OH/H-terminated AlN(10-10), with one OH per surface Al and one H per surface N, reaction O-H* + SiH3(NiPr2) → O-SiH3* + HNiPr2 (first ligand exchange), A = 0.93 nm² per surface cell; ωB97M-V//r²SCAN+rVV10 (remark: r2SCAN+rVV10 missed its lab check on barriers; the saddle may be that of another motion); energy barrier measured from the adsorbed state: 0.65 eV; ΔETS with reactants at infinite separation as reference: -0.05 eV; reverse activation energy from the adsorbed products: 1.43 eV; Ea,overall incl. desorption (largest energy increase from any state to a later one): 0.69 eV
conversion of adsorbed CHCHCCCHCHCC and adsorbed oxygen into adsorbed CCHCCCHCHCC and adsorbed OH on Rh(100); harmonic transition-state theory on r²SCAN+rVV10//rev-vdW-DF2 (remark: the same calculation in rev-vdW-DF2 missed its lab check on barriers); log10 of the forward rate constant in s⁻¹ at 200 °C, per site at unit coverages: -0.8; log10 of the forward rate constant in s⁻¹ at 300 °C, per site at unit coverages: 1.5; log10 of the forward rate constant in s⁻¹ at 400 °C, per site at unit coverages: 3.2; lg(k_rev/s⁻¹) at 300 °C, site-normalised, unit coverages: 1.9
the aqueous oxidation of the Si-Si bond of Si(SiH3)F2-SiH3 (a cluster model of silicon) by H2O2, 4 further explicit waters, etchant at 1 mol/L, multistep oxidation; ωB97M-V/SMD//B3LYP-D4 (remark: this method missed its lab check); gas-phase electronic energy component of the Gibbs free energy of activation at 25 °C: 8.7 kJ/mol; continuum solvation correction ΔΔG_solv to the free-energy barrier at 25 °C: -2.2 kJ/mol; ZPE contribution to ΔG‡ at 25 °C: -0.4 kJ/mol; thermal enthalpy contribution to ΔG‡ at 25 °C: -0.7 kJ/mol; −TΔS contribution to ΔG‡ at 25 °C: 53.5 kJ/mol
pristine RuAl(110), ordered monolayer of the phosphonic acid C6H7O3P (R-PO(OH)2 → RPO3H* + ½ H2, R = phenyl), areal density 3.19 nm⁻², 2-molecule supercell; optB88-vdW on rev-vdW-DF2 geometries (remark: not checked against measurements; r2SCAN+rVV10's magnetism here may be an artefact; a ring has leant over, and binds through its carbons); ΔE_rxn per molecule (vs uncoated surface + gas, negative if favourable): -2.50 eV
interstitial O beneath the Si-terminated (10-11) surface of hexagonal MoSi₂, O coverage 5.6 atoms/nm² (4 per cell), most weakly bound atom at its most stable subsurface site within 2.15 Å of the surface, the rest staying adsorbed; rev-vdW-DF2; O local vibrational mode (LVM) frequency, lowest of three, host frozen: 359 cm-1; frequency ν of the second stiffest of the three localized O modes with the host held fixed: 420 cm-1; ν_max(O) (highest of 3 modes, fixed host): 520 cm-1
cubic Y2O3 (space group Ia-3), Si on Y's site next to a vacancy of O, charge -1, on the Y site with 6 O at 2.25 to 2.33 Å, atom: Y with 5 O at 2.14 to 2.38 Å, 2.4 Å from the defect; r²SCAN ΔSCF (remark: such values missed their lab check, which had only other elements); Y 3d binding energy shift with respect to the corresponding site in the pristine bulk: -0.48 eV; Y 3d core-level shift with respect to the site-averaged pristine bulk value: -0.51 eV; Y 3d BE shift due to initial-state effects, relative to the same lattice site in the pristine bulk: -0.17 eV; final-state contribution to the Y 3d core-level shift relative to the same site in the perfect crystal: -0.31 eV
C (space group Fd-3m), N on C's site next to S on C's site, charge 0, spin 1/2, about Cs symmetry; r²SCAN on HSE06 geometries (remark: this charge is never the stable one); total net spin on carbon atoms: 0.73 electrons; total net spin on nitrogen atoms: 0.02 electrons; total net spin on sulfur atoms: 0.25 electrons
bilayer of WSiGeN4 (N-Si-N-W-N-Ge-N from the bottom) on WSi2N4 in AbBcBbA BaAcAaB stacking, atomic planes listed from the bottom, A/B/C for anions, layers strained to share one in-plane unit cell; rev-vdW-DF2 with spin-orbit coupling (remark: not checked against measurements); calculated electronic band gap: 1.79 eV
ZnSe, selenium–zinc divacancy (V_Se–V_Zn), charge 0, atom: Se with 3 Zn at 2.38 to 2.40 Å, 2.3 Å from the defect; HSE06 ΔSCF on r²SCAN geometries (remark: such values missed their lab check, which had only other elements); Se 3d core-level binding energy shift from the defect-free crystal: -0.79 eV
Mo (space group Im-3m), ordered alloy with As substituting for 1 of 16 Mo atoms, Mo₁₅As cell in Pm-3m, no net charge, uniaxial-stress tension in [100], other stress components zero; DFT (r2SCAN) (remark: not checked against measurements; earlier instabilities weren't tested); ideal tensile strength (ITS, first local maximum in true stress): 24.9 GPa; nominal tensile strain at the stress maximum: 13.4 %; relative change in theoretical tensile strength σth vs. the pure host: -21.2 %
O vacancy with 2 N in place of 2 O beside it near the interface of amorphous Al2O3 on β-Ga2O3(-201), z = 1.1 Å into amorphous Al₂O₃, with z = 0 at interface 1; hybrid DFT (HSE06) (remark: one site in one model; one charge is only metastable; the glass itself may hold the carrier; involves a charge at which two N have bonded as N2 or its anion; the defect moves or rebonds away from this site; includes a wider rearrangement of the stack; this method missed its lab check); ε(+4/+2) − E_VBM(β-Ga₂O₃): 0.61 eV; ε(+3/+2) − E_VBM(β-Ga₂O₃): 0.32 eV
amorphous Ga2O3, H atom (neighbours Ga at 1.56 Å (which has 4 O); nearest O at 2.52 and 2.63 Å) at an O vacancy with one H 3.0 Å away (charge -1; as H on metal; the missing O was bonded to 3 Ga; the metals nearest to the vacant site are Ga at 1.0 Å, Ga at 1.8 Å, Ga at 2.5 Å, Ga at 3.0 Å and Ga at 3.2 Å); DFT (r2SCAN) (remark: such values missed their lab check, which had only other elements; a learned potential made the glass; metals trap two of the electrons; includes a lasting rearrangement of the glass); ²H quadrupole coupling C_Q (eQV_zz/h): 0.072 MHz; quadrupole asymmetry parameter η: 0.09